At the DFT (r2SCAN) level, CaRhAu (Imma) shows a width of the hyperbolic frequency range of 0.00 eV and an average interband dielectric loss factor ε″ over the 800–2500 nm band of 40.
At the DFT (r2SCAN) level, rhombohedral Au₄AgMg₂Ca (R3̄m) shows a width of the hyperbolic frequency range of 0.00 eV and an average interband dielectric loss factor ε″ over the 800–2500 nm band of 40.
At the DFT (r2SCAN) level, Sc3PdCu2Al3 (P-62m) shows a width of the hyperbolic frequency range of 0.00 eV and an average interband dielectric loss factor ε″ over the 800–2500 nm band of 33.
According to DFT (r2SCAN), La2AgZn (Pmm2) has a width of the hyperbolic frequency range of 0.00 eV and an average interband dielectric loss factor ε″ over the 800–2500 nm band of 41.